Computed values

Calculations on MnRuSi2 (manganese ruthenium silicide) (No. 4) (in the MnFeSi2 lattice) with DFT (PBEsol) yield a net moment of 0.10 μB per atom. With rigid-ion Morse (force field), we obtain for Ba2TiSnO6 (barium titanium tin oxide) (No. 123) (P4/mmm ordering, 67% unlike pairs) a volume of 13.4 Å³ per atom. Calculations on CS2 (P42/mnm) with GW (G₀W₀@r²SCAN) yield a calculated smallest direct gap of 5.460 eV. With r2SCAN meta-GGA, we obtain for MnNbO3 (manganese niobium oxide) (No. 167) (ferromagnetic (0001) sheets with alternating magnetization) a density of states within about 0.2 eV of the Fermi level of 0.613 states/eV per atom, a largest spin moment on one atom of 4.453 μB and an energy relative to the ferromagnetic start of 134.0 meV per Mn atom. Calculations on CoCd intermetallic (No. 191) (ferromagnetic alignment) with BLYP yield a net moment of 0.66 μB per atom. With HSE06+D3, we obtain for ScOI (No. 12) a calculated smallest direct gap of 3.354 eV. With DFT-LDA, we obtain for C14H24N2NiO15P4 (No. 15) (external pressure of 1 GPa) a calculated band gap of 1.50 eV. Calculations on VAu3 intermetallic (No. 221) (in the VPt3 lattice) with HSE06 hybrid DFT yield a net moment of 0.85 μB per atom. With r2SCAN meta-GGA, we obtain for TiRu6Al5 intermetallic (No. 65) an energy of formation of -0.78 eV per atom. With r²SCAN+rVV10, we obtain for Co3Ag4Cu5 intermetallic (No. 156) a density of states within about 0.4 eV of the Fermi level of 0.478 states/eV per atom, a spin polarisation near the Fermi level of -42.58 % and a largest spin moment on one atom of 2.045 μB. With PET-MAD-S 1.6 (machine-learned potential), we obtain for ZrSiC2 (No. 115) (remark: without LO-TO splitting) a top optical phonon of 726 cm⁻¹. With PBEsol+D3, we obtain for Li2BeSiTe4 (P1) (+4.5% biaxial strain in the (001) plane) (remark: doubtful) a hole mass (harmonic mean over directions) of 0.646 m_e.